Compound; Theory; Remark; E_f(V_W) [eV]; SIA formation energy of W [eV]
W self-diffusion along the Σ13 (510)[001] symmetric tilt grain boundary in bcc W; RPBE; the same calculation in r2SCAN missed its lab check; 1.59; 1.80